{"compound": "Sr2RhH5", "space_group": "Pmn21", "method": "r2SCAN+rVV10", "enthalpy of formation [eV per atom]": -0.67}
{"compound": "Y3CoPd2Sn3", "space_group": "P-62m", "method": "DFT (r2SCAN)", "enthalpy of formation [eV per atom]": -0.82}
{"compound": "tetragonal LiAgSe", "space_group": "P4/nmm", "method": "DFT (r2SCAN)", "enthalpy of formation [eV per atom]": -0.76}
{"compound": "monoclinic Li₃Fe₃Te₂O₁₂", "space_group": "P2", "method": "DFT (r2SCAN)", "enthalpy of formation [eV per atom]": -1.59}
{"compound": "rhombohedral Y₂Cu₆Be₁₁", "space_group": "R3̄m", "method": "DFT-PBE", "enthalpy of formation [eV per atom]": -0.16}
{"compound": "hexagonal WOs₂B₆", "space_group": "P6₃/mmc", "method": "DFT-PBE", "enthalpy of formation [eV per atom]": -0.28}
{"compound": "Co3Fe6Ga3O16", "space_group": "Pm", "method": "r2SCAN+U", "enthalpy of formation [eV per atom]": -1.72}
{"compound": "orthorhombic EuPtIn", "space_group": "Pnma", "method": "DFT-PBE", "enthalpy of formation [eV per atom]": -0.87}
{"compound": "monoclinic ClO₂F", "space_group": "Cc", "method": "r2SCAN+rVV10", "enthalpy of formation [eV per atom]": -0.31}
{"compound": "CrB-type NbB", "method": "BEEF-vdW", "enthalpy of formation [eV per atom]": -0.81}
{"compound": "cubic ScPdCuGa", "space_group": "F4̄3m", "method": "DFT (r2SCAN)", "enthalpy of formation [eV per atom]": -0.62}
{"compound": "monoclinic Sc₂Ta₃C₅", "space_group": "C2/m", "method": "DFT-PBE", "enthalpy of formation [eV per atom]": -0.70}
{"compound": "cubic RuZn₂H₆", "space_group": "Fm3̄m", "method": "DFT (r2SCAN)", "enthalpy of formation [eV per atom]": 0.04}
{"compound": "rhombohedral NaNiS₂", "space_group": "R3m", "method": "DFT (r2SCAN)", "enthalpy of formation [eV per atom]": -0.72}
{"compound": "Fe5Co2Ga", "space_group": "P4/mmm", "method": "DFT (r2SCAN)", "enthalpy of formation [eV per atom]": -0.10}
{"compound": "forsterite (Mg₂SiO₄)", "system": "spin polarisation off", "method": "r2SCAN+U", "enthalpy of formation [eV per atom]": -3.16, "lab value": "Mg2SiO4 (forsterite, Pnma): formation enthalpy = -2174.4 kJ/mol (298 K, assessed for consistency with phase equilibria)"}
{"compound": "monoclinic ordered Li₂Zr₀.₅Ti₀.₅N₂", "space_group": "Cm", "method": "hybrid DFT (HSE06)", "enthalpy of formation [eV per atom]": -1.15}
{"compound": "tetragonal Rb₂MnCl₅", "space_group": "P4/mmm", "method": "r2SCANh", "enthalpy of formation [eV per atom]": -1.88}
{"compound": "orthorhombic HF", "space_group": "Cmc2₁", "method": "DFT (r2SCAN)", "enthalpy of formation [eV per atom]": -1.65}
{"compound": "triclinic RbBe₃H₇", "space_group": "P1", "method": "r2SCAN+rVV10", "enthalpy of formation [eV per atom]": -0.17}
{"compound": "hexagonal Li₅CuN₂", "space_group": "P6/mmm", "method": "hybrid DFT (HSE06)", "enthalpy of formation [eV per atom]": -0.36}
{"compound": "LuNbCo2Sb2", "space_group": "I-42d", "method": "DFT-PBE", "enthalpy of formation [eV per atom]": -0.57}
{"compound": "RbReBr5", "space_group": "C2/m", "method": "r2SCAN+rVV10", "enthalpy of formation [eV per atom]": -0.81}
{"compound": "Tb2HfB6", "space_group": "P6/mmm", "method": "DFT-PBE", "enthalpy of formation [eV per atom]": -0.70}
{"compound": "orthorhombic Fe₂S₃", "space_group": "Cmc2₁", "method": "DFT (r2SCAN)", "enthalpy of formation [eV per atom]": -0.46}
{"compound": "triclinic LiNi₂TeO₆", "space_group": "P1", "method": "DFT (r2SCAN)", "enthalpy of formation [eV per atom]": -1.32}
{"compound": "tetragonal TiCoAuIn", "space_group": "P4/nmm", "method": "DFT (r2SCAN)", "enthalpy of formation [eV per atom]": -0.31}
{"compound": "TlAu2(CN)3", "space_group": "R3m", "method": "DFT (r2SCAN)", "enthalpy of formation [eV per atom]": 0.30}
{"compound": "monoclinic NbOCl₂", "space_group": "C2/m", "method": "r2SCAN+rVV10", "enthalpy of formation [eV per atom]": -2.12, "lab value": "NbOCl2 (C2): formation enthalpy = -185.1 kcal/mol (298 K)"}
{"compound": "orthorhombic VWB₂", "space_group": "Amm2", "method": "DFT-PBE", "enthalpy of formation [eV per atom]": -0.66}
{"compound": "hexagonal CeNi₃RhB", "space_group": "P6/mmm", "method": "DFT (r2SCAN)", "enthalpy of formation [eV per atom]": -0.48}
{"compound": "monoclinic Cr₂Si₂O₇", "space_group": "C2/m", "method": "r2SCAN+U", "enthalpy of formation [eV per atom]": -2.70}